crystal & space group & system & method & energy difference ΔE with respect to the unstrained lattice [meV atom⁻¹] & average in-plane stress (tensile positive) [GPa] \\
\hline
monoclinic HfTi₃O₈ & #12 & +4.5% (100) biaxial strain, out-of-plane dimension fixed & MACE-MPA-0+D3(BJ) (machine-learned potential) & 66.71 & 19.71 \\